First-principles data

r²SCAN predicts that BaAgF₆ in R3̄m has a formation energy of -2.24 eV/atom.
HSE gives La₂AgAuSn₄ in Amm2 (constrained to the La₂AgAuGa₄ lattice) a computed band gap of 0.00 eV.
WC gives ZnHg₃STe₃ in Pmm2 a computed band gap of 0.00 eV.
MACE-MPA-0 (machine-learned potential) gives Sr8RuPtO12 in R-3 a formation energy of -2.43 eV/atom.